Computed values

Task: estimate the hybrid DFT (HSE06) result for LaGaOSeS in P2_1/m, #11 (remark: doubtful).
Answer: hole effective mass (harmonic mean over directions) 0.584 m_e

Q: What does DFT (r2SCAN) give for NbCo2Zn in Fm-3m, #225?
A: The density of states within about 0.2 eV of the Fermi energy is 0.473 states/eV per atom, the Fermi-surface average of v_F is 3.170 10⁵ m/s, the spin polarization ratio near the Fermi energy is 66.13 % and the largest local spin magnetic moment μ_spin is 0.794 Bohr magnetons.

Task: estimate the rev-vdW-DF2 result for wurtzite indium nitride ([1-100]–[0001] shear strain: +1.5%).
Answer: elastic strain energy 0.494 meV atom⁻¹ and τ 0.659 GPa

Q: What does r2SCAN+D3(BJ) give for Pd4S in P-421c (+1% uniaxial strain along [110])?
A: The volume is 15 A^3/atom.